Calculated properties

At the DFT (PBEsol) level, a (10-10) film of CrPdP (about 11 Å thick) shows a DOS within ~0.2 eV of EF of 0.439 states/eV per atom, a near-EF spin polarization of 52.84 % and a maximum local spin moment of 3.171 Bohr magnetons. According to r²SCAN+SOC, ScPtAg(1 0 0) [P4/nmm] (8.7 Å thick film) (remark: doubtful) has a DOS within ~0.2 eV of EF of 0.488 states/eV per atom. According to DFT (PBEsol), La2AlSi [Amm2] has a DOS within ~0.2 eV of EF of 0.933 states/eV per atom, a Fermi-surface average of vF of 2.606 10⁵ m/s, a G_VRH of 23.46 GPa, a Young's modulus (Voigt–Reuss–Hill average) of 61.93 GPa, a Poisson's ratio from the Hill-averaged bulk and shear moduli of 0.320 and a longitudinal wave speed cL in a polycrystal of 4.110 km/s. At the r²SCAN+rVV10 level, CoAuIn3 [P3m1] shows a DOS within ~0.2 eV of EF of 0.301 states/eV per atom.